{"compound": "Pd30Zn4As", "space_group": "C2/m", "method": "r2SCAN", "remark": "the magnetic order is undecided", "site magnetic moment (max.) [μ_B]": 0.22, "net magnetization [T]": 0.10, "Fermi-level spin polarization magnitude [%]": 29, "energy of the lowest non-ferromagnetic order relative to the ferromagnetic state [meV per magnetic atom]": 0.0}
{"compound": "Mn2FeAl", "space_group": "Pmma", "method": "r2SCAN", "site magnetic moment (max.) [μ_B]": 3.38, "net magnetization [T]": 0.00, "Fermi-level spin polarization magnitude [%]": 0.00}